DFT-HSE06 gives the (11-20) surface plane of CuBaSi [P-6m2] (film thickness 8.2 Å) (remark: doubtful: it includes the strain energy of another functional's geometry) a surface energy of 0.74 J/m². optB88-vdW predicts that the (10-11) surface plane of PtIr [R-3m] (film thickness 9.5 Å) (remark: doubtful: it includes the strain energy of another functional's geometry) has a surface energy of 2.53 J/m². SevenNet-0+D3(BJ) (machine-learned potential) gives neutral V_I (4-fold site) in BiBa4I5 [Immm] (relative to the pure elements, supercell of 30 atoms) a formation energy of 3.23 eV. DFT-PBEsol gives a (11-20) film of MgHfAs2 (about 8 Å thick (on the ordered crystal's own axes)) a density of states within about 0.2 eV of the Fermi level of 0.199 states/eV per atom. DFT-r2SCAN gives Ga_In (site 1 of 5) in Al2In5Sb7 [Cm] (1 out of 15) a substitution energy of 0.04 eV. DFT-PBEsol predicts that neutral V_Al (next to 4 P) in Al5NP4 [I-4] (30-atom supercell) has a net spin moment of the cell of 3 μB and a largest spin moment on one atom of 0.247 μB. r²SCAN-L gives a 2D sheet of Co2TeO3Cl2 a largest spin moment on one atom of 2.544 μB. DFT-HSE06 gives Si_As (next to 4 In) in AlIn3As2Sb2 [Pmm2] (1 out of 8) a calculated widest gap near the Fermi level of 0.431 eV and a calculated gap between filled and empty levels of 0.000 eV. DFT (LDA) gives the (110) surface plane of AlFeMnW [F-43m] (film thickness 10.3 Å) (remark: doubtful: it includes the strain energy of another functional's geometry) a surface energy of 3.29 J/m². PBEsol+SOC gives NiMn3 [I4/mmm] (remark: doubtful) a density of states within about 0.2 eV of the Fermi level of 1.115 states/eV per atom, a largest spin moment on one atom of 1.467 μB and a largest orbital moment on one atom, in size of 0.012 μB. DFT-PBEsol predicts that MnNa2H6 [Fm-3m] has a hole mass (harmonic mean over directions) of 0.980 m_e, a shear modulus (Hill average) of 14.25 GPa, a Young's modulus (Hill average) of 35.18 GPa, an elastic constant C11 of 40.01 GPa, an elastic constant C12 of 13.14 GPa and an elastic constant C44 of 14.81 GPa. DFT-r2SCAN gives CuIr4Ba2Sb3 [P-4m2] a density of states within about 0.4 eV of the Fermi level of 0.572 states/eV per atom. DD-r²SCANH gives N substituting for O (5-fold site) in MgLa2TiO6 [C2/m] (1 in 18) a calculated gap between filled and empty levels of 2.767 eV, a net spin moment of the cell of 1 μB and a largest spin moment on one atom of 0.701 μB. DFT-HSE06 gives neutral V_In in In2La6O [Fm-3m] (36-atom supercell) a density of states within about 0.4 eV of the Fermi level of 0.785 states/eV per atom. r²SCAN+SOC predicts that Cd_Au in In2CuAuTe4 [I-4] (1 out of 5) (remark: doubtful: it includes the strain energy of another functional's geometry) has a substitution energy of -0.34 eV. DFT-PBEsol gives the (10-11) surface plane of AgPt [P-3m1] (film thickness 9.3 Å) a work function of 4.78 eV. DFT (LDA) predicts that Pb2TiNbO6 [P4/mmm] has a density of states within about 0.4 eV of the Fermi level of 0.264 states/eV per atom. DFT-HSE06 predicts that Sn_Ge in Sc4Ge2O [I4/mmm] (1 out of 10) has a density of states within about 0.4 eV of the Fermi level of 0.601 states/eV per atom. DFT-PBEsol gives B_Si in CdSiN2 [I-42d] (1 out of 8) (remark: doubtful: the moment doesn't fit the electron count, so bands are partly filled on this k-mesh) a net spin moment of the cell of 0.679 μB and a largest spin moment on one atom of 0.066 μB. DFT-r2SCAN predicts that Sr_Ba in YBaBSe4 [P2_1/m] (1 out of 8) has a lattice constant a of 6.478 Å, a lattice constant b of 6.710 Å, a lattice constant c of 8.576 Å, a mean distance from the doped site to its 8 nearest neighbours of 3.303 Å and a change in volume per atom of -0.568 %. DFT-r2SCAN gives MoK3Se4 [I-43m] a volume of 31.7 Å³ per atom. BEEF-vdW gives a neutral Mg-on-Ta antisite in Mg5Ta3N8 [R-3m] (32-atom cell, from the pure elements) (remark: doubtful: it includes the strain energy of another functional's geometry) a formation energy of 2.17 eV. HSE06+D3(BJ) predicts that Ta2NiSe6 [C2/m] has a calculated band gap of 0.00 eV. DFT-r2SCAN gives Sn_Fe in L12 PtFe3 [Pm-3m] (1 out of 24) a mean distance from the doped site to its 12 nearest neighbours of 2.758 Å.